Computed values

formula; space group; theory; result
FeNiAl2; P4/mmm; r²SCAN; "reflectance (450 nm) 40 %; reflectance (550 nm) 53 %; reflectance (633 nm) 54 %; reflectance (650 nm) 54 %"
C5H4Br13Cu5N; P-1; r2SCAN+rVV10; "electron density of states mass 9.0 m_e; effective density of conduction states at 300 K 6.7e+20 per cm³; distance to the next conduction band of its spin 0.09 eV; distance to the conduction bottom of the other spin 0.12 eV; hole mass 7.4 m_e; hole mass within layers 17 m_e"
Rb2CaCl3F; Immm; r2SCAN+rVV10; mean electron mass 0.45 m_e
Cs4Be3O5; C2/c; r2SCAN + SOC; "valence spin splitting 0.00 meV; valence spin splitting coefficient α 0.00 eV Å; conduction spin splitting 0.00 meV; conduction spin splitting coefficient α 0.00 eV Å"